Computed values

Q: What does B2GP-PLYP-D3(BJ)//ωB97X-D3(BJ) give for the gas-phase dissociation CF3C≡CF → C3F3 + F (parent molecule: tetrafluoropropyne) (remark: not checked against measurements)?
A: The bond dissociation energy at 0 K is 4.96 eV.

Q: What does r2SCAN-D4//ωB97X-D3(BJ) give for the gas-phase dissociation CpH → C5H5 (SMILES [C]1=CCC=C1) + H (parent molecule: cyclopentadiene) (remark: not checked against measurements)?
A: The bond dissociation energy at 0 K is 4.71 eV.

Q: What does B2GP-PLYP-D3(BJ)//ωB97X-D3(BJ) give for the gas-phase atomization of SeS to Se + S (remark: not checked against measurements)?
A: The bond dissociation energy at 0 K is 3.77 eV.

Task: estimate the r2SCAN-D4//ωB97X-D3(BJ) result for vapor-phase Co(SiCl$_3$)(CO) splitting into neutral Co(SiCl$_3$) and CO fragments (remark: not checked against measurements).
Answer: bond dissociation energy at 0 K 1.78 eV

Q: What does r2SCAN-D4//ωB97X-D3(BJ) give for vapor-phase Rh(CO)(N$_2$) splitting into neutral Rh(CO) and N$_2$ fragments (remark: not checked against measurements)?
A: The bond dissociation energy at 0 K is 1.00 eV.

Task: estimate the r2SCAN-D4//ωB97X-D3(BJ) result for the gas-phase dissociation AlH2(NMe3) → AlH2 + NMe3 (remark: not checked against measurements).
Answer: bond dissociation energy at 0 K 1.23 eV

Task: estimate the PBE0-D3(BJ)//ωB97X-D3(BJ) result for the gas-phase dissociation RuCpMe → RuMe + Cp (remark: not checked against measurements).
Answer: bond dissociation energy at 0 K 3.73 eV

Q: What does CCSD(T)//ωB97X-D3(BJ) give for the gas-phase atomization of AuO to Au + O (remark: not checked against measurements; includes a large, rough spin-orbit shift)?
A: The bond dissociation energy at 0 K is 2.18 eV.